DFT results

TeP<sub>2</sub>O<sub>6</sub>F<sub>2</sub> in P-3, nanosheet, 1L by HSE06+D3 → ionization potential (IP) 8.22 eV
HfZr<sub>2</sub>Se<sub>2</sub>Te<sub>4</sub> in P1, Sb<sub>Te</sub> center (site 1 of 4), 1 in every 16 substituted by r²SCAN+D3(BJ) → lattice constant a 3.907 Å, unit cell dimension b 6.576 Å, c 10.33 Å, average distance from the dopant site to its 3 nearest neighbors 2.848 Å, per-atom volume change ΔV/V<sub>0</sub> -1.098 %
ZrPtGe(11-20) surface in P6<sub>3</sub>mc, film thickness 6.4 Å by r²SCAN+SOC → vacuum work function 4.40 eV
Ti<sub>2</sub>V<sub>2</sub>Mn in Fmmm by HSE06 hybrid DFT → calculated E<sub>gap</sub> 0.00 eV
Hg6SeSTe4 in Cm by PET-MAD-S 1.6 (machine-learned potential) → mean atomic volume 32.8 Å3/atom
Ca<sub>7</sub>MgC<sub>16</sub> in Fmmm by r2SCAN meta-GGA → effective mass of electrons 0.50 m_e
Zn<sub>3</sub>Sn<sub>5</sub>O<sub>8</sub> in P4mm by r²SCAN+rVV10 → effective mass of electrons 0.80 m_e
In<sub>6</sub>TeO<sub>12</sub> in R-3, S<sub>O</sub> center (2-fold site), dopant: S, 8.33% by DFT (PBEsol) → lowest photon energy hν with α ≥ 10 μm⁻¹ 2.622 eV, optical reflectivity at a wavelength of 589 nm 19.22 %, index of refraction at 589 nm 2.539, extinction coefficient k at 589 nm 0.219, index of refraction at 193 nm 2.303, extinction coefficient k at 193 nm 0.912
Sc<sub>5</sub>RhPd<sub>4</sub>(101) surface in P4/mmm, film thickness 12.8 Å by HSE06 hybrid DFT (remark: doubtful: the k-mesh, or the interpolation on it, may be too coarse) → DOS near E<sub>F</sub> (about ±0.2 eV) 0.403 states/eV per atom
Pd<sub>3</sub>Zn<sub>2</sub>Al<sub>2</sub>(0001) surface in R-3m, film thickness 13.6 Å by WC → DOS near E<sub>F</sub> (about ±0.2 eV) 0.342 states/eV per atom
MgScAu<sub>2</sub>Si<sub>2</sub>(11-20) surface in P-6m2, film thickness 8.4 Å by optB88-vdW → DOS near E<sub>F</sub> (about ±0.2 eV) 0.435 states/eV per atom
TaRh(101) surface in P4/mmm, film thickness 9.1 Å by HISS+SOC (remark: doubtful: the cells may differ in a second way, such as a distortion that only some of them made, so their differences needn't come from the stated change) → DOS near E<sub>F</sub> (about ±0.2 eV) 0.625 states/eV per atom
ordered W<sub>0.75</sub>Mo<sub>0.25</sub>S<sub>1.25</sub>Te<sub>0.75</sub> in P3m1, Sb<sub>Te</sub> center (site 1 of 3), 1 in every 9 substituted by r²SCAN+rVV10+SOC → substitution energy E<sub>sub</sub> 0.76 eV
HfSeTe in P21/m, sheet, 2 layers by r²SCAN+rVV10 → ionization potential (IP) 5.06 eV
Ag<sub>8</sub>In<sub>3</sub>(110) surface in C2/m, film thickness 11.2 Å by r²SCAN+D3(BJ)-ATM → DOS near E<sub>F</sub> (about ±0.2 eV) 0.289 states/eV per atom
Ti<sub>5</sub>Zn<sub>2</sub>Al in I4/mmm by WC → DOS near E<sub>F</sub> (about ±0.2 eV) 1.057 states/eV per atom
ordered Mg<sub>0.25</sub>Cd<sub>0.25</sub>Zn<sub>0.5</sub>Te in Cm by HSE06 hybrid DFT → mean atomic volume 31.7 Å3/atom
In<sub>6</sub>GaSb<sub>7</sub> in C2/m, Hg<sub>In</sub> center (site 1 of 3), 1 in every 18 substituted by BEEF-vdW (remark: doubtful: it includes the strain energy of another functional's geometry) → substitution energy E<sub>sub</sub> 0.47 eV
ordered W<sub>0.75</sub>Mo<sub>0.25</sub>C(100) surface in Imm2, film thickness 4.3 Å by PET-OMat-S (machine-learned potential) → surface energy σ 3.62 J/m^2
SrPtIn(10-10) surface in P-62m, film thickness 19.7 Å by SevenNet-0 (machine-learned potential) → surface energy σ 0.53 J/m^2
Be<sub>17</sub>Ta<sub>2</sub> in R-3m, neutral Va<sub>Be</sub> center (10-fold site), supercell size: 38 atoms by r2SCAN meta-GGA → DOS near E<sub>F</sub> (about ±0.4 eV) 0.183 states/eV per atom
LaPd<sub>2</sub>SbP(100) surface in P4/nmm, film thickness 6.7 Å by DFT (PBEsol) → vacuum work function 4.10 eV
SnPt<sub>2</sub>Se<sub>6</sub> in P-31m, nanosheet, 1L by optB88-vdW → cleaving energy 0.34 J/m^2
Sc<sub>2</sub>RuNi in Fm-3m by DFT (PBEsol) → mean atomic volume 15.5 Å3/atom